Computed values

1. TiSiO4 (No. 216): rigid-ion Morse (force field) bulk modulus K 109 GPa